NaNiTe₂ (C2/c) / DFT-PBEsol / net magnetization 0.1 μ_B/atom